Calculated properties

[r²SCAN+rVV10] CsKPuBr6 [P-31c, #163]: size of the spin moment per plutonium atom with spin-orbit interaction included = 3.80 μ_B, net spin magnetisation including spin-orbit coupling = 3.86 μB per formula unit
[r2SCAN] BiAlCrO6 [P42nm, #102]: size of the spin moment per chromium atom with spin-orbit interaction included = 1.67 μ_B